Calculations on La1 Ru1 Si1 Sn1 in #11 (on the lattice of LaRuGeSi) with PBEsol yield a bulk elastic modulus of 168 GPa.
With r2SCAN+rVV10, we obtain for Sn1 Ti2 V1 in #131 a total magnetic moment per atom of 0.00 μ_B/atom.